rev-vdW-DF2 predicts that the band of the O-H stretch of hydrogen-bonded OH bonded to Si (the 2nd highest in wavenumber of 3 such; one mode per cell) at the reacting site before the step O-H* + (O)2Hf(NEtMe)2* → (O)3Hf(NEtMe)* + HNEtMe (earlier: Hf(NEtMe)4 binds at O-H and loses NEtMe as HNEtMe, then the grafted group loses NEtMe as HNEtMe to another O-H) on a-SiO2 (4.1 OH/nm²) (1.5 nm² per periodic cell) (remark: one small patch, and a learned potential made the glass) has an avg. bond length (stretching bonds) of 0.985 angstrom.